DFT results

compound & space group & method & lattice parameter a [angstrom] & lattice constant b [angstrom] & c [angstrom] \\
\hline
CoPdNi$_6$ & Cmmm & r²SCAN & 5.027 & 7.053 & 5.052 \\